Crystal; System; Method; Remark; Optical effective mass of the valence-band holes [m₀]; Unscreened plasma frequency [eV]
heavily P-doped γ-InSe (R3m), [P] = 3.4×10²⁰ cm⁻³ (2% of Se sites); bulk, neutral dopants in a periodic supercell, site with 3 In neighbors below the layer midplane (along z), pristine r2SCAN+rVV10 lattice constants, 3m site symmetry, SOC neglected; TASK on r²SCAN+rVV10 geometries; "the same calculation in HSE06 missed its lab check; another form is close in energy, and other methods may prefer it; the mass is rough, as the band is strongly mixed"; 0.548; 0.925